Calculated properties

At the r2SCAN+rVV10 level, rock salt GaN with P on 4.17% of the anion sites (stress-free, Ga48P2N46 cell) shows a mean Bader charge of Ga of 1.66 e, a mean Bader charge of N of -1.69 e and a mean Bader charge of P of -1.05 e.